Calculated properties

YRh (Cmcm) | DFT (r2SCAN) | real part of the relative permittivity at 633 nm -0.46 | imaginary permittivity ε″ at 633 nm 26
SrMgBi2 (P4/nmm) | r2SCAN+rVV10 | real part of the relative permittivity at 633 nm 9.0 | imaginary permittivity ε″ at 633 nm 4.1
Ta5Nb6W (Immm) | DFT (r2SCAN) | real part of the relative permittivity at 633 nm -1.4 | imaginary permittivity ε″ at 633 nm 14
ScZr2Rh (Immm) | DFT (r2SCAN) | real part of the relative permittivity at 633 nm -3.3 | imaginary permittivity ε″ at 633 nm 24
ZrInGa2 (P4/mmm) | DFT (r2SCAN) | real part of the relative permittivity at 633 nm -5.5 | imaginary permittivity ε″ at 633 nm 20
Ca4PtGa3 (Pmm2) | DFT (r2SCAN) | real part of the relative permittivity at 633 nm -4.9 | imaginary permittivity ε″ at 633 nm 13
Ca3LaRh (C2/m) | DFT (r2SCAN) | real part of the relative permittivity at 633 nm -4.9 | imaginary permittivity ε″ at 633 nm 8.5
Zr3CoAu (C2/m) | DFT (r2SCAN) | real part of the relative permittivity at 633 nm -5.2 | imaginary permittivity ε″ at 633 nm 26
Sr2Mg4Zn3Ga (P-4m2) | DFT (r2SCAN) | real part of the relative permittivity at 633 nm -15 | imaginary permittivity ε″ at 633 nm 10
CaCu4Si2 (I4/mcm) | DFT (r2SCAN) | real part of the relative permittivity at 633 nm 1.6 | imaginary permittivity ε″ at 633 nm 11
Ba2Mg4InSi3 (P-4m2) | DFT (r2SCAN) | real part of the relative permittivity at 633 nm 10 | imaginary permittivity ε″ at 633 nm 12
Pd5In2Bi (I4/mmm) | DFT (r2SCAN) | real part of the relative permittivity at 633 nm -7.6 | imaginary permittivity ε″ at 633 nm 13
Mo2Co3Si (P63/mmc) | DFT (r2SCAN) | real part of the relative permittivity at 633 nm 5.0 | imaginary permittivity ε″ at 633 nm 35
La5AlTe4 (I4/m) | r2SCAN+rVV10 | real part of the relative permittivity at 633 nm 1.5 | imaginary permittivity ε″ at 633 nm 7.7
CaCrAs2 (R-3m) | DFT (r2SCAN) | real part of the relative permittivity at 633 nm 9.3 | imaginary permittivity ε″ at 633 nm 9.6
Ti2Ta3B6 (Cmmm) | DFT (r2SCAN) | real part of the relative permittivity at 633 nm 1.9 | imaginary permittivity ε″ at 633 nm 19